compound & case & functional & remark & harmonic O-H stretch wavenumber [cm-1] & O-H bond length [Å] & Bader charge of H [e] \\
\hline
interstitial H in amorphous InGaZnO4 (cooled at 3 K/ps) & charge -1, as a hydroxyl whose O is bonded to Ga at 1.92 Å, In at 2.18 Å, with the next O 2.08 Å from H & DFT-r2SCAN & a learned potential made the glass; this method's wavenumbers just missed their lab check & 3613 & 0.971 & 0.59 \\